Within EV93, a two-dimensional (2D) nanosheet of molybdenum ditelluride in No. 187 (2 layers) is found to have a hole mass (harmonic mean over directions) of 0.657 m_e.